NaTa$_7$Sn$_2$C$_6$ (space group P$\bar{3}$m1) / DFT (r2SCAN) / bulk modulus B 175 GPa